DFT results

Al3InP4 (space group #215), Mo at an interstitial site (Mo_i), atomically ordered alloy / r2SCAN with HSE06 band edges (remark: a lower state may be missing; a further charge may be stable; a charge may not be stable) / maximum stable charge state, q_max: 3 e